Computed values

CH<sub>2</sub>CHCH on Ru(0001) by r2SCAN+rVV10//rev-vdW-DF2 (remark: the same calculation in rev-vdW-DF2 missed its lab check) => formation energy w.r.t. CH<sub>4</sub>(g) + H<sub>2</sub>(g) 2.02 eV
MoCl adsorbed on Mo(110) precovered with 5.3 C per nm², 1.12 nm² cell by optB88-vdW//rev-vdW-DF2 (remark: the same calculation in rev-vdW-DF2 missed its lab check on clean surfaces; the surface itself rearranges; the layer rearranges into a higher form than its reference, and a lower one may exist; the layer has a lower arrangement that the search missed) => formation energy with Mo(s), HCl(g) and H<sub>2</sub>(g) as reference states -2.05 eV, ΔE<sub>ads</sub> relative to the clean surface (positive = weaker adsorption) -1.19 eV
interstitial H2O (molecular or as 2 OH) in amorphous InGaZnO<sub>4</sub> quenched at 270 K/ps, at a site beside a void where it rests at charge 0 as two hydroxyls, with O bonded to Ga at 1.97 Å, In at 2.31 Å, In at 2.33 Å, and O bonded to Ga at 1.94 Å, In at 2.22 Å, Fermi level at the conduction band minimum, against water vapour by HISS (remark: a learned potential made the glass; not checked against measurements, and a related check on crystals missed; without dispersion; one site in one model) => charged-state formation energy (q = 0) -1.15 eV